{"formula": "MgZnO2 (space group 26, Pmc2₁) with an Mo concentration of 6.6×10²⁰ cm⁻³ on Zn sites (3.12% of them)", "case": "ordered alloy, periodic array of neutral dopants, at the undoped r2SCAN lattice, site symmetry 1, no spin-orbit coupling", "xc": "LAK on r2SCAN geometries", "remark": "not checked against measurements; another form is close in energy, and other methods may prefer it", "band center of the lowest majority-spin Mo d-derived CB state above the valence-band maximum [eV]": 3.95, "bottom of the lowest Mo d level in the majority-spin channel of the conduction band, relative to the valence band maximum [eV]": 3.90, "top of the lowest spin-majority Mo d-derived band in the CB, measured from the VBM [eV]": 4.00, "occupation of the lowest conduction-band Mo d level in the majority spin channel [%]": 0.0, "percentage of the lowest majority-spin Mo d level in the conduction band residing on Mo [%]": 65}